First-principles data

When TlCuHfSe3 (space group No. 63) (temperature: 600, bands: hse06, carriers: electrons, doping: 19) is calculated with perturbation theory (r2SCAN), the electronic permittivity, as AMSET was given it is 10.8.